Calculated properties

Compound, Space group, Case, Functional, Volume per atom [Å^3/atom]
PdPtSn8, C222, uniaxially strained by +3% along [100], r2SCAN meta-GGA, 24